First-principles data

| formula | case | theory | remark | E_TS − E_gas for permeation (TS: highest point of the easiest path through the glass, gas: free-gas reference state) [eV] | energy barrier for diffusion along the easiest path through the glass (highest point minus lowest-energy site) [eV] |
|---|---|---|---|---|---|
| densified glassy SiO2 | one HCl molecule, at one cell's bottleneck, in a ring of 9 Si and 9 O atoms, centred 1.99 Å from the nearest atom of the undisturbed glass, closest contact H to O 1.51 Å | rev-vdW-DF2 on r²SCAN+rVV10 geometries | not checked against measurements; the glass is a bond-switching model; for the intact gas, which may also react with the glass; the top is approximate, as no saddle converged | 2.31 | 2.17 |